First-principles data

CaIn2 in No. 194 ((10-10) in-plane biaxial strain of +1.5%) was studied in PET-OMat-S (machine-learned potential), where its volume equals 28.4 Å³ per atom.
Pb2TiNbO6 in No. 123 (at a pressure of 2.5 GPa) was studied in PBEsol, where its density of states within about 0.2 eV of the Fermi level equals 0.233 states/eV per atom.
SrAl2HfO6 in No. 155 was studied in PBE, where its electron effective mass equals 0.63 electron masses.
Within PBEsol, rutile CrO2 in P42/mnm (-2.4% biaxial strain in the (110) plane, other dimensions held) is found to have a magnetic moment of 0.67 μB per atom. Measurements on unstrained CrO2 (rutile, P42/mnm) find a saturation moment per atom of 0.67 μB (0 K).
Within PBE0, KNaFeF4 in No. 107 is found to have a calculated band gap of 3.96 eV.
zincblende gallium monophosphide in No. 216 ((001) in-plane biaxial strain of -3%) was studied in GW (G0W0@PBE), where its calculated band gap equals 1.90 eV. When unstrained GaP (zincblende, F-43m) is measured, the band gap is 2.27 eV (300 K).
Ga2Sb3P3As2 in No. 44 was studied in rSCAN (remark: doubtful: it includes the strain energy of another functional's geometry), where its formation energy equals -0.05 eV per atom.
Within MACE-MPA-0 (machine-learned potential), CuCr2S2Te2 in No. 8 (remark: without LO-TO splitting) is found to have a highest zone-center phonon of 327 cm⁻¹.
Within r2SCAN, hcp gold in No. 194 (sheared by +3.6% between the [1-100] and [0001] axes) is found to have a density of states within about 0.2 eV of the Fermi level of 0.286 states/eV per atom, a mean Fermi velocity of 13.72 10⁵ m/s, an energy relative to the unstrained cell of 1.895 meV/atom and a shear stress of 0.902 GPa.
Within GFN1-xTB (tight binding), SnSi5C6 in Cm (-2.4% biaxial strain in the (001) plane) is found to have a calculated band gap of 2.50 eV.
Within PBEsol, Si5C3 in P-43m (at 2 GPa) is found to have a volume of 12.3 Å³ per atom.
Within PBE, Ba3TaTi2O9 in No. 123 (sheared by +3.38% between the [100] and [001] axes) (remark: doubtful) is found to have a density of states within about 0.4 eV of the Fermi level of 0.196 states/eV per atom.